With r²SCAN, we obtain for interstitial H near the a-Al2O3/a-InGaZn4O7 interface (depth of 3.9 Å in amorphous Al2O3 from interface 1, 1 O neighbor(s) in charge state +1, 2 Al neighbor(s) in charge state -1) (remark: one site in one model; one charge is only metastable; the same calculation in HSE06 missed its lab check) a thermodynamic transition level ε(+1/0) relative to the valence band maximum of amorphous InGaZn4O7 of 4.44 eV and a thermodynamic transition level ε(+1/-1) relative to the valence band maximum of amorphous InGaZn4O7 of 2.71 eV.